When the Σ3 (111)[1-10] symmetric tilt grain boundary in bcc W (laterally clamped tension normal to the boundary at 0 K, bicrystal with 30 sites, least width 4.5 Å, boundary spacing 14 Å, 520 eV energy cutoff, clean bicrystal length as gauge length, tension counted positive) is calculated with PBEsol, the σn at ε = 18% is 43.3 GPa, the σn at ε = 21% is 45.9 GPa, the σn at ε = 22.5% is 46.8 GPa and the σn at ε = 23.25% is 47.1 GPa.